cubic diamond (C), substitutional S impurity adjacent to a substitutional Al impurity, charge 0, spin 1/2, about Cs symmetry, nucleus: C with 4 C at 1.51 to 1.58 Å, 2.43 Å from the atom with the most spin, mean of 2 alike / PBEsol on HSE06 geometries / ¹³C isotropic hyperfine parameter a_iso 29.4 MHz / dipolar ¹³C hyperfine coupling constant T (A∥ = a_iso + 2T) -0.71 MHz / N↑ − N↓ in the atom's Voronoi cell 0.013 electrons
4H-SiC in P63mc, Si on C's site next to Si on C's site, 4H polytype, charge +1, spin 1/2, on the hexagonal site of C and the hexagonal site of C, about Cs symmetry, nucleus: C with 4 Si at 1.87 to 1.90 Å, 3.22 Å from the atom with the most spin, mean of 2 alike / HSE06 / ¹³C isotropic hyperfine parameter a_iso 16.4 MHz / dipolar ¹³C hyperfine coupling constant T (A∥ = a_iso + 2T) 10.2 MHz / N↑ − N↓ in the atom's Voronoi cell 0.088 electrons / Ns↑ − Ns↓ in the atom's PAW sphere 0.004 electrons / spin-up minus spin-down p occupation in the atom's PAW sphere 0.055 electrons